Calculated properties

Calculations on an O atom (neighbours Ga at 1.81 Å (which has 4 O), Ga at 1.91 Å (6 O), In at 2.23 Å (6 O); H at 2.10 Å; 2.1 Å from the defect) at interstitial H (charge 0; as H on metal; nearest metals Zn at 1.7 Å, Ga at 2.2 Å, Ga at 2.7 Å, In at 2.9 Å and Zn at 3.2 Å) in a-InGaZnO<sub>4</sub> obtained at a quenching rate of 3 K ps⁻¹ with DFT (r2SCAN) (remark: a learned potential made the glass; this form is never the stable one in HSE06) yield an isotropic ¹⁷O hyperfine coupling of -39.3 MHz, a principal ¹⁷O hyperfine value (smallest in size) of -16.9 MHz, a principal ¹⁷O hyperfine value (middle in size) of -17.5 MHz and a principal ¹⁷O hyperfine value (largest in size) of -83.3 MHz.